DFT results

r²SCAN+rVV10 predicts that the 5-cation-layer free-standing (111) slab of cubic P-43m HfO2 (at -1.5% biaxial strain, bare, held to its symmetry) (remark: not checked against measurements) has an in-plane σ_bulk parallel to the 7.05 Å cell edge at the same strain (σ > 0 in tension) of -4.00 GPa, an in-plane normal stress of the equally strained bulk transverse to the 7.05 Å lattice vector (positive in tension) of -4.01 GPa and an absolute off-diagonal in-plane stress σxy of the equally strained bulk crystal (x ∥ 7.05 Å lattice vector) of 0.02 GPa.